hybrid DFT (HSE06) predicts that InGaAl4N2As4 [Cm] (remark: doubtful: it includes the strain energy of another functional's geometry) has a ΔE<sub>f</sub> of -0.37 eV atom⁻¹. rVV10 predicts that La<sub>4</sub>AsPI<sub>4</sub> [C2/m] has a ΔE<sub>f</sub> of -1.79 eV atom⁻¹. DFT-LDA gives Ba3SSe2 [Immm] a ΔE<sub>f</sub> of -2.11 eV atom⁻¹. DFT (PBEsol) gives YTlSTe [R3m] a ΔE<sub>f</sub> of -1.25 eV atom⁻¹. hybrid DFT (HSE06) gives CsNaS [P-6m2] a ΔE<sub>f</sub> of -1.06 eV atom⁻¹. hybrid DFT (HSE06) gives Heusler LuCu2In [Fm-3m] a ΔE<sub>f</sub> of -0.38 eV atom⁻¹. DFT (r2SCAN) predicts that Ni<sub>6</sub>AlSi [P4/mmm] has a ΔE<sub>f</sub> of -0.43 eV atom⁻¹. MACE-MPA-0 (machine-learned potential) predicts that CuNiSb [F-43m] has a ΔE<sub>f</sub> of -0.11 eV atom⁻¹. DFT (r2SCAN) gives AgBiO2 [R-3m] a ΔE<sub>f</sub> of -0.76 eV atom⁻¹. MACE-MPA-0 (machine-learned potential) gives ZnAl<sub>5</sub> [P-1] (remark: doubtful) a ΔE<sub>f</sub> of 0.01 eV atom⁻¹. PET-OMAD-S (machine-learned potential) gives GaPS2Se2 [P1] a ΔE<sub>f</sub> of -0.34 eV atom⁻¹. DFT (r2SCAN) predicts that Hg2Mg4SeTe5 [P3m1] has a ΔE<sub>f</sub> of -0.78 eV atom⁻¹.